Computed values

Calculations on P_Se in Sc5Se4 [#87] (1 in 12) with r2SCAN+SOC (remark: doubtful: it includes the strain energy of another functional's geometry) yield an energy of substitution of 0.16 eV. With DFT-PBEsol, we obtain for Rh substituting for Si (site 3 of 3) in HP2-SiS2 [P21/c] (1 in 12) a total spin magnetic moment of the cell of 1 Bohr magnetons and a maximum atom-resolved spin moment of 0.382 Bohr magnetons. With DFT-r2SCAN, we obtain for Cu substituting for Ag (next to 10 Ag and 2 Sn) in Ag5Sn [R32] (1 in 20) an a of 5.100 angstrom, a cell parameter along the c axis of 14.41 angstrom, a mean distance between the dopant and its 12 nearest neighbours of 2.899 angstrom and a change in cell volume per atom of -1.229 %. With PBEsol+DMFT, we obtain for Cr_Ga in zinc-blende gallium nitride (3.7% Cr) a maximum PM-phase persistent d-shell moment of 2.839 Bohr magnetons and a largest equal-time local magnetic moment of any d shell of 3.026 Bohr magnetons. Calculations on Sn4PtS5Se5 [#8] with r2SCAN+D3(BJ) yield an a of 22.74 angstrom, a unit-cell parameter b of 3.716 angstrom, a cell parameter along the c axis of 8.808 angstrom, a volumetric mass density of 5.654 g/cm^3, a mean nearest-neighbor separation of 2.549 angstrom and a conventional-cell β of 104.8 degrees. With DFT-HSE06, we obtain for In2Ga4P3As3 [#1] a calculated largest energy gap near the Fermi level of 1.012 eV and a calculated E_LUMO − E_HOMO of 1.012 eV. With DFT-PBEsol, we obtain for CuAuLi8 [#88] a density of states N(E) averaged over approximately E_F ± 0.4 eV of 0.366 states/eV per atom and an energy relative to the composition-weighted average of AuLi4 and CuLi4 in their I4/m forms of 0.408 meV per atom. With DFT-PBEsol, we obtain for Ga_In (next to 4 N) in In3AlN3P [#156] (1 in 12) an energy of substitution of -0.80 eV. Calculations on the (100) surface of CoGaGe [P4/nmm] (11.8 Å film) with DFT (LDA) yield a specific surface energy of 1.34 J m-2. With DFT-PBEsol, we obtain for HfZr3Rh4Cu4Zn4 [#23] a density of states N(E) averaged over approximately E_F ± 0.4 eV of 0.596 states/eV per atom and an energy relative to the composition-weighted average of HfRhCuZn and ZrRhCuZn in their I-4m2 forms of 0.041 meV per atom. Calculations on the (100) surface plane of ordered In0.5Al0.5S [#5] (10.0 Å film) with PET-OMat-S (machine-learned potential) yield a specific surface energy of 0.09 J m-2. Calculations on Ga4GeSb2Te [#121] with MACE-MPA-0 (machine-learned potential) yield a K_0 of 48 GPa.